Within PET-MAD-S 1.6+D3(BJ) (machine-learned potential), a 2D slab of Bi2Sb2SeSTe4 is found to have an energy of mixing from BiSbSeTe2 and BiSbSTe2 as such sheets of 1.633 meV/atom.